1. orthorhombic GaAlSb2 (gallium aluminum antimonide) [Pmn21], (100)-oriented surface, 8.7-Å-thick slab: rev-vdW-DF2 (remark: doubtful: it includes the strain energy of another functional's geometry) γ_surf 0.57 J m-2
2. Mg4Sc5Al [P4/mmm], (110) surface, 5.0 Å film: DFT (PBEsol) γ_surf 1.17 J m-2
3. orthorhombic Pd5Sn intermetallic [Cmme], (110)-oriented surface, 9.1-Å-thick slab: DFT (PBEsol) γ_surf 1.47 J m-2
4. monoclinic Ni6AuZn5 intermetallic [P2/m], (001)-oriented surface, 6.2-Å-thick slab: r2SCAN+rVV10 (remark: doubtful: the cell's symmetry or starting geometry may have kept it from a lower structure) γ_surf 2.06 J m-2
5. BeZnTe2 [Pmc21], (010) surface, 21.4 Å film: r2SCAN+rVV10 γ_surf 0.47 J m-2
6. FePt3Ga [C2/c], (010) surface, 14.5 Å film: DFT (PBEsol) γ_surf 2.18 J m-2
7. monoclinic K2HgTe2 (potassium mercury telluride) [C2/m], (010)-oriented surface, 14.1-Å-thick slab: hybrid DFT (HSE06) γ_surf 0.10 J m-2
8. tetragonal FeCo2Ni2 intermetallic [I4mm], (110)-oriented surface, 5.2-Å-thick slab: DFT (r2SCAN) γ_surf 2.51 J m-2
9. Pt3Bi4Te2 [P31m], (10-10) surface, 12.2 Å film: hybrid DFT (HSE06) (remark: doubtful: it includes the strain energy of another functional's geometry) γ_surf 0.61 J m-2
10. Hf2NiZnN [P4/nmm], (100) surface, 13.6 Å film: MACE-MPA-0 (machine-learned potential) γ_surf 1.40 J m-2
11. Pb3SSeTe [P21/m], (010) surface, 8.7 Å film: WC (remark: doubtful: it includes the strain energy of another functional's geometry) γ_surf 0.36 J m-2
12. tetragonal TaNb2C3 (tantalum niobium carbide) [P4/nmm], (100)-oriented surface, 9.4-Å-thick slab: optB88-vdW (remark: doubtful: it includes the strain energy of another functional's geometry) γ_surf 3.38 J m-2
13. orthorhombic Ti2MoAl3 intermetallic [Cmmm], (100)-oriented surface, 8.1-Å-thick slab: hybrid DFT (HSE06) (remark: doubtful: it includes the strain energy of another functional's geometry) γ_surf 1.77 J m-2
14. rhombohedral Ir3Rh3Pt intermetallic [R-3], (10-11)-oriented surface, 11.2-Å-thick slab: DFT (r2SCAN) γ_surf 2.74 J m-2
15. CaGaI3 [C2/m], (110) surface, 6.5 Å film: DFT (PBEsol) γ_surf 0.18 J m-2
16. tetragonal SnS2 (tin sulfide) [I-42d], (110)-oriented surface, 6.1-Å-thick slab: sX-LDA (remark: doubtful: it includes the strain energy of another functional's geometry) γ_surf 0.37 J m-2
17. tetragonal MgTe (magnesium telluride) [P42/mnm], (100)-oriented surface, 3.9-Å-thick slab: DFT (PBEsol) γ_surf 0.27 J m-2
18. rhombohedral BaPdCuGa intermetallic [R3m], (11-20)-oriented surface, 4.4-Å-thick slab: DFT (PBEsol) γ_surf 0.88 J m-2
19. rocksalt CrN(001), 18.2-Å-thick slab: DFT (PBEsol) (remark: not the ground state; doubtful: the cell isn't fully relaxed) γ_surf 0.85 J m-2
20. tetragonal Pt8In intermetallic [I4/mmm], (100)-oriented surface, 12.6-Å-thick slab: r2SCAN+SOC (remark: doubtful: it includes the strain energy of another functional's geometry) γ_surf 2.11 J m-2
21. tetragonal YSc2In2N5 (yttrium scandium indium nitride) [I4/mmm], (110)-oriented surface, 7.0-Å-thick slab: DFT (PBEsol) γ_surf 1.00 J m-2
22. CoNi4Cu5 [C2/m], (100) surface, 12.4 Å film: MACE-MPA-0 (machine-learned potential) γ_surf 1.90 J m-2
23. Ca2RuH6 [Fm-3m], (111) surface, 12.3 Å film: HSE12s (remark: doubtful: it includes the strain energy of another functional's geometry) γ_surf 0.56 J m-2
24. monoclinic ScHf2Zn9 intermetallic [C2/m], (100)-oriented surface, 8.4-Å-thick slab: DFT (r2SCAN) γ_surf 1.57 J m-2
25. Pt(311), 9.5-Å-thick slab: TM γ_surf 2.47 J m-2; vs experiment: Pt (Fm-3m): mean surface energy = 2.28 J/m² (at the melting point)
26. MnFe [R-3m], (11-20) surface, 6.1 Å film: MS1 (remark: doubtful: it includes the strain energy of another functional's geometry) γ_surf 2.77 J m-2
27. SrPdP [P-6m2], (11-20) surface, 10.2 Å film: DFT-LDA (remark: doubtful: it includes the strain energy of another functional's geometry) γ_surf 1.25 J m-2
28. monoclinic FeSbTe(001) [P21/c], 11.7-Å-thick slab: DFT-LDA (remark: doubtful: it includes the strain energy of another functional's geometry) γ_surf 1.21 J m-2
29. orthorhombic La3PAs2(100) [Immm], 8.6-Å-thick slab: PET-MAD-S 1.6 (machine-learned potential) γ_surf 1.24 J m-2
30. rhombohedral MgPt3Ga3 intermetallic [R-3], (10-11)-oriented surface, 11.0-Å-thick slab: PET-OMAD-S (machine-learned potential) γ_surf 1.25 J m-2
31. hexagonal CrIr3 intermetallic [P63/mmc], (0001)-oriented surface, 6.4-Å-thick slab: DFT (r2SCAN) (remark: doubtful) γ_surf 2.58 J m-2
32. trigonal TiNbNi2Zn2 intermetallic [P-3m1], (11-20)-oriented surface, 8.5-Å-thick slab: hybrid DFT (HSE06) (remark: doubtful: it includes the strain energy of another functional's geometry) γ_surf 2.23 J m-2